Task: estimate the r2SCAN result for an O atom (bonded to 1 In, 2 Ga and 1 Zn; 3.15 Å from the defect) at an O vacancy holding one H (charge +1; as H on metal; the missing O was bonded to 2 In and 2 Ga; nearest metals Ga at 1.9 Å, In at 2.2 Å, Ga at 2.6 Å, In at 2.8 Å and In at 3.5 Å) in amorphous InGaZnO4 (cooled at 270 K/ps) (remark: not checked against measurements; a learned potential made the glass; without the cell's charged background, about 0.2 eV higher per unit of positive charge; with the core hole its sign may differ).
Answer: initial-state O 1s core-level shift (CLS) from the mean O binding energy in the defect-free film 0.53 eV and initial-state contribution to the O 1s binding energy shift, referenced to the same atom with no defect present 0.16 eV